First-principles data

Calculations on EtCOOH adsorbed on Mo(110), with half a layer of O in threefold hollows (2×1) (non-dissociative adsorption, θ = 0.89 nm⁻²) with rev-vdW-DF2 yield a shortest bond from adsorbate O to surface Mo of 2.18 angstrom.